According to HSE, a H(i) center in β-ruthenium tetraphosphide has a (1+/1-) thermodynamic transition level above the valence band edge of 1.18 eV and a (1+/1-) thermodynamic transition level below the conduction band edge of 0.74 eV. At the r²SCAN level, the (001) surface of BaCoN3 in C2/m (ending in N over N, from the bulk band edges) shows an IP of 4.28 eV. At the r²SCAN level, P in dilute solid solution in hexagonal tungsten carbide in P-6m2, no. 187 (remark: it replaces C) shows a ΔH_soln (at solute saturation) of 1.49 eV and a ΔV of 8.3 Å³ per solute atom. At the r2SCAN with HSE06 band edges level, interstitial H in Cu2B2SeS3 in C2 shows a (1+/1-) thermodynamic transition level above the valence band edge of 0.91 eV and a (1+/1-) thermodynamic transition level below the conduction band edge of 1.66 eV. At the HSE level, Ce on Zr's site in HfZrO4 in P21 shows a zero-phonon line for hole capture in charge state -1 of 3.37 eV, a relaxation energy for hole capture in charge state -1 of 1.00 eV, an average phonon energy ⟨ħω⟩ for hole trapping at a defect of charge -1 of 74 meV, a lower bound on the electron–phonon coupling strength (Huang–Rhys S) for hole capture at defect charge -1 of 13.5, a classical energy barrier for hole capture by multiphonon emission at charge -1 of 1.41 eV and an E_em (radiative h⁺ capture, initial charge -1) of 2.37 eV. According to r²SCAN, the (100) surface plane of Zr2Si (dizirconium silicide) in I4/mcm, no. 140 (outermost layer a half-occupied layer of Si, subsurface Zr) has an isotropic surface stress f (tensile positive) of 2.0 N/m. According to r²SCAN, the (001) surface of Mg5Pt4Au in P4/mmm (ending in half a plane of Au over Mg) has a surface energy σ of 1.17 J/m². At the HSE level, the (001) surface plane of C26H36Cd2N2S6 in P-1, no. 2 (outermost layer H, subsurface CH4 (out of CdCH6), C (out of CS) and CNH2, from the bulk band edges) shows a conduction band minimum below the vacuum level of 0.71 eV.